Calculated properties

## an extra Ti atom in hydrogenated amorphous silicon carbonitride (SiCN:H) with 39% H, charge +1, Fermi level at mid-gap, mean over cells' lowest sites
HSE06 on r2SCAN geometries results
remark: not checked against measurements; the glass is a bond-switching model
solution energy relative to a free titanium atom: -3.87 eV

## HfO2/InAs(001) stack (In-terminated substrate), As atom (bonded to 1 Si at 2.42 Å and 3 In at 2.67 to 2.74 Å; bonded to the added Si; 1.9 Å into the InAs from the interface) at an In dangling bond (backed by two As and one O) with Si in place of the In (charge +1; spin moment 1 μB; 0.1 Å into the InAs from the interface) in a stack
r2SCAN ΔSCF on HSE06 geometries results
remark: atoms' shifts narrowly missed their lab check; one small model of the interface; the mean of any spin-split line
As 3d core-level shift relative to the same atom in the defect-free structure: 0.20 eV

## gaseous Sr(O2CH)2, name: bis(formato)strontium
G0W0@ωB97X-D3(BJ)//ωB97X-D3(BJ) results
binding energy of occupied level 1 counted down from the HOMO, degenerate levels counted once: 11.2 eV

## zirconium disilicide (ZrSi2) (Cmcm), isolated [001] nanowire with a diameter of 0.59 nm, made, wire stoichiometry Zr2Si4, 6 atoms in the 1D unit cell, temperature 300 K, axial current flow
r2SCAN results
remark: not checked against measurements; magnetic here, unlike the bulk, perhaps spuriously
ballistic Landauer conductance: 2.51 G₀
conductance per unit cross-section in the ballistic limit: 0.708 ×10¹⁵ S/m²
ballistic conductance per unit area relative to bulk: 1.89
ratio of electrical conductivity to that of the bulk for a common constant relaxation time: 1.64
majority-spin ballistic conductance fraction G_maj/(G_maj + G_min): 80 %

## the gas-phase abstraction W((CH3)3CN)2(N(CH3)2)2 + OH → W(CH3C(CH2)(CH3)N)((CH3)3CN)(N(CH3)2)2 + H2O
ωB97M-V//ωB97X-D3(BJ) results
Eckart tunneling correction factor for the highest transition state at 100 °C: 1
Eckart tunneling correction factor for the highest transition state at 200 °C: 1
Eckart tunneling correction factor for the highest transition state at 300 °C: 1
Eckart tunneling correction factor for the highest transition state at 400 °C: 1

## the reaction Si3H8* → SiH3SiH2SiH2* + H* on Si-terminated NbSi2(10-12) precovered with 5.2 I per nm², 1.53 nm² cell
harmonic transition-state theory on r2SCAN+rVV10//rev-vdW-DF2 results
remark: the same calculation in rev-vdW-DF2 missed its lab check on clean surfaces' barriers; the surface itself rearranges; the layer rearranges into a higher form than its reference, and a lower one may exist; any barrier to entering the layer is left out; no saddle, as the path falls straight to the products
common logarithm of the reaction probability per surface collision from the gas phase at 300 °C, layer blocking not included: -1.2

## formation of cyclo[CCCH2CH2CCCH2CH2]* and H* from cyclo[CCCH2CH2CCHCH2CH2]* on the Ir(100) facet
r2SCAN+rVV10//rev-vdW-DF2 results
remark: not checked against measurements
ΔrE for separately adsorbed species: -0.53 eV

## rock salt GaN with Mg on 8.33% of the cation sites and Sn on 8.33% of the cation sites, stress-free, one quasi-random Ga40Mg4Sn4N48 cell
LDA results
remark: the same calculation in r2SCAN+rVV10 missed its lab check
energy difference from the wurtzite phase, E − E_wurtzite: 696.9 meV per formula unit

## amorphous phase of In-Ga-Zn-O with 2:3:1 cation stoichiometry, Ga atom (bonded to 4 O; 3.90 Å from the defect) at interstitial H (charge -1; as H on metal; nearest metals Ga at 1.7 Å, Zn at 1.8 Å, Ga at 2.7 Å, Ga at 3.1 Å and In at 3.2 Å)
r2SCAN results
remark: such values missed their lab check; a learned potential made the glass; usually not the lowest form at this charge
⁷¹Ga quadrupolar coupling constant C_Q: -8.9 MHz
η (EFG): 0.74

## Cl on O's site in amorphous Ga-Zn oxide (Ga:Zn = 5:1), at an O site originally bonded to Ga at 1.86 Å, Ga at 1.86 Å, Ga at 1.95 Å, Fermi level at the conduction band minimum, against ½Cl2 and ½O2
HSE06 results
remark: a learned potential made the glass; not checked against measurements; one site in one model; includes a lasting rearrangement of the glass
formation energy in charge state +1: 2.14 eV

## Si32P4O74 model of phosphosilicate glass with one phosphorus atom per eight silicon atoms, reaction Si-O + H2S → Si-SH + H-O of one molecule with one Si-O bond, one scissile bond of 1.62 Å selected for a low-lying transition state, with 4 O around the target Si and 2 Si around the leaving O, whose other bond is at 132° to it
r2SCAN+rVV10 results
remark: not checked against measurements; the glass is a bond-switching model
relative energy ΔE of the reactant complex (free gas + empty glass = 0): -0.22 eV

## clean Al(110) + 2.2 O/nm², recoil ejection of O from the surface, outermost surface O, 3-fold coordinated to Al, kicked straight out along the normal, lateral cell area 0.90 nm², 0 K
r2SCAN molecular dynamics results
remark: not checked against measurements
residual outward Ek of escaped O (est., E_recoil = 9.691 eV): 0.81 eV
residual outward Ek of escaped O (est., E_recoil = 10.64 eV): 2.08 eV